DFT results

With rev-vdW-DF2, we obtain for BaSe3 (C2/m) (remark: doubtful) a total energy with respect to the P$\bar{4}$21m structure of 60.13 meV/atom.